DFT results

According to B2GP-PLYP-D3(BJ)//ωB97X-D3(BJ), the gas-phase ion-pair formation e⁻ + SiMeCl2 → SiCl2⁻ + CH3⁺ + e⁻ (remark: not checked against measurements) has a thermodynamic threshold energy at 0 K of 10.64 eV.
According to optB88-vdW//rev-vdW-DF2, Rh(CH2CHCHCH)* → Rh* + CH2CHCHCH* on the Rh(111) surface (remark: the same calculation in rev-vdW-DF2 missed its lab check) has an activation barrier relative to the adsorbed reactant of 0.55 eV.
At the ωB97M-V//ωB97X-D3(BJ) level, the gas-phase dissociation ZrClBr3⁻ → ZrClBr2 + Br⁻ (remark: not checked against measurements) shows a ΔE_diss(0 K) of 2.72 eV.
At the optB88-vdW//r2SCAN+rVV10 level, the reaction aniline → NHPh* + H* (by N-H scission) on a-HfO2 surface covered with fluorine at 6.7 atoms/nm² (supercell area of 1.19 nm²) (remark: r2SCAN+rVV10 missed its lab check on barriers; one patch of a glass that a learned potential made; the slab has a lower form) shows a transition-state level, with the zero of energy at the separated reactants of -0.24 eV.
At the r2SCAN+rVV10 level, one Co atom on free-standing graphene with a single C vacancy, at 4% biaxial tension (at the transition state for passing through) shows a perpendicular distance from the mid-plane of the sheet of 0.00 angstrom, an atoms-in-molecules (AIM) charge on Co of 0.56 e, a nearest-neighbor Co–C distance of 1.72 angstrom and an energy cost of deforming the sheet of 0.21 eV.
At the RPBE on r2SCAN geometries level, nickel diffusion via vacancies in TiSi2 in #70 (substitutional on the Ti site, paired with a Ti vacancy, a < b < c setting, chemical potentials limited by the elemental phases or spontaneous vacancy formation, competing compounds neglected) (remark: the same calculation in r2SCAN missed its lab check; an upper bound; may be too low, as another hop didn't converge; diffusion in real samples may be far faster) shows an activation energy of diffusion with equilibrium vacancies, Ti-rich of 7.21 eV and an activation energy of diffusion with equilibrium vacancies, Si-rich of 5.66 eV.
At the PBE0-D3(BJ)/SMD//B3LYP-D4 with no outer waters and a literature proton hydration energy level, the aqueous deprotonation with ligand loss [Fe(OH)(H2O)5]⁺ → [Fe(OH)2(H2O)3] + H2O + H⁺ (remark: the same calculation in ωB97M-V/SMD missed its lab check; the method's mean absolute error on like measurements is 4.1 log units) shows a −log Ka at 25 °C of 11.3.
According to RPBE//r2SCAN+rVV10, the reaction H* + H* → H2(g) (recombinative desorption) at neighbouring atoms of two dimers in one row (Si-H and Si-H) on otherwise clean Si(001)-2×1 under +3.0% in-plane strain (surface supercell of 2.51 nm²) (remark: not checked against measurements; a bare dimer is flat rather than buckled in some state; on this stretched face a flat dimer may be lower) has an overall reaction energy, products separated of 1.59 eV, a reaction energy, final state = products on the surface before desorption of 1.74 eV and a desorption energy E_des (gaseous product) of -0.15 eV.